Simulation summary

According to HSE06 (partly with r2SCAN force constants) + T-matrix and Boltzmann transport, interstitial Pt in β-Si<sub>3</sub>N<sub>4</sub> (charge state 0, 1×10²⁰ defects per cm³) (remark: the same calculation in r2SCAN missed its lab check; the change in the bonds probably reaches beyond the atoms calculated; this method makes the pure crystal's conductivity far too high) has an avg. phonon-defect relaxation rate 1/τ<sub>def</sub> (f = 2 THz) of 200 ns⁻¹, an avg. phonon-defect relaxation rate 1/τ<sub>def</sub> (f = 3 THz) of 16 ns⁻¹, an avg. phonon-defect relaxation rate 1/τ<sub>def</sub> (f = 4 THz) of 12 ns⁻¹, an avg. phonon-defect relaxation rate 1/τ<sub>def</sub> (f = 6 THz) of 36 ns⁻¹, an avg. phonon-defect relaxation rate 1/τ<sub>def</sub> (f = 8 THz) of 95 ns⁻¹ and an avg. phonon-defect relaxation rate 1/τ<sub>def</sub> (f = 12 THz) of 75 ns⁻¹.
According to PBE0-D3(BJ) on r2SCAN+rVV10 geometries, the reaction Hf-O + CH3OH → Hf-OCH3 + H-O of one molecule with one Hf-O bond in HfSiO<sub>4</sub> (amorphous) (one typical site: 2.11 Å bond, attacked Hf with 6 O neighbors, leaving O with 1 Si and 2 Hf neighbors, angles to the bond 92° and 135°) (remark: the same calculation in r2SCAN+rVV10 missed its lab check on reaction energies; a learned potential made the glass; other bonds change too; the search is unsure in glasses with a metal; the attacked bond doesn't fully break) has a net reaction energy E<sub>rxn</sub> (reference: molecule in vacuum and empty glass matrix, negative values favorable) of 1.48 eV.
According to HSE, a C dangling bond (backed by three C) near the interface of SiO2 on diamond(111) (0.7 Å into the diamond from interface 1, total charge 0, reaction: C• + H2O → C-OH + H) (remark: one path at one site in one model; not checked against measurements) has a forward energy barrier of 3.30 eV, an activation energy of the reverse reaction of 0.83 eV and a ΔE<sub>rxn</sub> of 2.47 eV.
According to DD-PBE0 on HSE06 geometries, a Ni dopant on an Al site in sapphire (Al<sub>2</sub>O<sub>3</sub>) (charge -1, spin 1, about C3 symmetry, nucleus: Al with 6 O at 1.82 to 1.98 Å, 3.52 Å from the atom with the most spin, mean of 3 alike) (remark: the isotropic part lacks core polarization) has an a<sub>iso</sub>(²⁷Al) of 1.10 MHz and a ²⁷Al anisotropic hyperfine constant b (A∥ = a + 2b) of 0.47 MHz.
According to HSE06 on r2SCAN geometries, an In atom (bonded to 6 O; to 7 O without the defect; 2.44 Å from the defect) at an O vacancy (charge +2; the missing O was bonded to 3 In and 1 Zn; nearest metals In at 2.2 Å, In at 2.4 Å, In at 2.4 Å, Zn at 2.9 Å and Ga at 3.5 Å) in amorphous In-Ga-Zn oxide (In:Ga:Zn = 2:1:1) (remark: such values missed their lab check, which had only other elements; a learned potential made the glass; includes a lasting rearrangement of the glass) has an indium-115 quadrupolar coupling C_Q of -186 MHz.
According to binary-encounter-Bethe (BEB) theory on Hartree-Fock orbitals with an ωB97M-V threshold, gaseous PbOF2 (name: difluorooxolead) (remark: not checked against measurements; too low, as an outer core shell is left out) has an electron-impact TICS at 12 eV of 0.111 Å², an electron-impact TICS at 15 eV of 0.569 Å², an electron-impact TICS at 20 eV of 1.67 Å² and an electron-impact TICS at 30 eV of 3.78 Å².
At the detailed balance with unit sticking on r2SCAN+rVV10//rev-vdW-DF2 level, CH<sub>3</sub>F adsorbed on the Al/Ru termination of RuAl(110) (remark: the same calculation in rev-vdW-DF2 missed its lab check on binding energies; the slab's lower magnetic state isn't used) shows a log10 of the desorption rate constant in s⁻¹ at 200 °C of 10.9, a log10 of the desorption rate constant in s⁻¹ at 300 °C of 11.5 and a log10 of the desorption rate constant in s⁻¹ at 400 °C of 11.8.
According to rev-vdW-DF2, the reaction Mo(N(CH3)2)4(NH)* + H* → Mo(N(CH3)2)3(NH)* + HN(CH3)2* on Mo/N-terminated β-Mo2N(001) (remark: this method puts whole depositions too far uphill) has a reaction energy at infinite separation of the adsorbed species of -0.92 eV.
According to LAK on r2SCAN geometries, an O atom (bonded to 2 In and 1 Ga at 1.88 to 2.15 Å) in a-In-Ga-O (cation ratio In:Ga = 1:5) (no defects, quench #3) (remark: such values missed their lab check; a learned potential made the glass) has a ¹⁷O QCC (C_Q) of 5.03 MHz.
According to r2SCAN+rVV10, HfO<sub>2</sub> in the tetragonal P42/nmc structure with Mg replacing 6.25% of the cations, charge-balanced by vacancies on 3.12% of the O sites (on a (001) polar-phase template at -2% epitaxial strain, in its own energetically favored orientation, one Hf<sub>30</sub>Mg<sub>2</sub>O<sub>62</sub> quasirandom configuration) (remark: the tetragonal cell is distorted, and is tetragonal only on average) has a unit-cell volume per cation site of 32.38 Å3 and a half the trace of the in-plane stress tensor (tensile positive) of -4.6 GPa.
At the HSE06 on r2SCAN geometries level, a Zn atom (bonded to 4 O; 2.41 Å from the defect) at an O vacancy with one H 3.4 Å away (charge -1; as H on metal; the missing O was bonded to 3 In and 1 Zn; the metals nearest to the vacant site are Zn at 1.6 Å, In at 1.9 Å, In at 1.9 Å, In at 2.8 Å and In at 3.4 Å) in a-In-Zn-O (cation ratio In:Zn = 1:1) (remark: such values missed their lab check; a learned potential made the glass; it may ionize in a larger cell; metals trap two of the electrons, and in HSE06 such forms are almost never as stable as charge +1) shows a ⁶⁷Zn C_Q of -19.9 MHz.
According to r2SCAN with a full core hole, an O atom (neighbours In at 2.11 Å (which has 6 O), In at 2.16 Å (5 O), In at 2.17 Å (6 O), In at 2.37 Å (6 O)) in reduced-density amorphous InGaZnO<sub>4</sub> (ρ = 5.24 g cm⁻³) (non-defective cell, melt-quench realization 8, spectrum broadened by 1 eV, photon energies calibrated using the experimental ZnO peak) (remark: not checked against measurements; a learned potential made the glass) has a X-ray absorption cross-section σ at O K-edge peak 1 of 3 of 1.37 Mb, a peak absorption cross section at the oxygen K edge (2nd peak out of 3) of 1.03 Mb and an O K-edge XANES peak cross-section (peak 3 of 3) of 0.38 Mb.
According to LC-ωPBE-D3(BJ)/SMD//B3LYP-D4, the aqueous oxidation of the Si-H bond of SiH-H on an edge of a ten-atom cage cut from silicon and capped with H, as on a (100) face (a cluster model of silicon) by ClO⁻ (explicit solvation by 3 extra waters, 1 molar etchant, oxidation in more than one elementary step) (remark: this method missed its lab check) has a Gibbs free energy of association of the separated reactants into the reactant complex at 25 °C of 40.8 kJ mol⁻¹, a relative Gibbs energy of the intermediate adduct (25 °C, separated reactants taken as zero) of 53.4 kJ mol⁻¹, a relative Gibbs free energy of transition state 2 vs. separated reactants, H–O bond forming, Si–H and O–Cl bonds breaking, at 25 °C of 123.7 kJ mol⁻¹ and a product-complex free energy at 25 °C, referenced to the free reactants of -362.9 kJ mol⁻¹.
According to r2SCAN with semicore states, the 96 O atoms in a-In-Zn-O (cation ratio In:Zn = 2:1) (no defects, quench #6) (remark: such values missed their lab check; a learned potential made the glass) has an average magnitude of the ¹⁷O quadrupole coupling constant C_Q over all O atoms of 2.94 MHz, a mean abs(C_Q) of ¹⁷O (20 sites, O–metal CN = 3) of 4.49 MHz and a mean abs(C_Q) of ¹⁷O (75 sites, O–metal CN = 4) of 2.54 MHz.
According to r2SCAN with HSE06 band edges, an Au dopant on an Al site in Al<sub>3</sub>GaP<sub>4</sub> (#215) (chemically ordered alloy, growth conditions giving the lowest formation energy, Δμ(Au) = 0 eV, Δμ(Al) = -1.18 eV with respect to elemental Au and Al) (remark: not converged with the cell's size; not checked against measurements) has a formation energy in the +2 charge state with the Fermi level at the valence band maximum of 1.93 eV.
According to HSE06+D3(BJ), an O vacancy with added N near the interface of amorphous Al2O3 on monolayer MoS2 (1.5 Å into the amorphous Al2O3 from interface 1) (remark: one site in one model; includes a wider rearrangement of the stack; a lower structure may be missing; the defect moves or rebonds away from this site; its depth differs with its charge; not checked against measurements) has a binding energy of N relative to a free N atom (positive if bound), charge state +2 before and after binding of 1.74 eV and a passivation energy relative to a free N atom (positive for binding), E<sub>F</sub> at the valence-band edge of monolayer MoS<sub>2</sub> of 1.74 eV.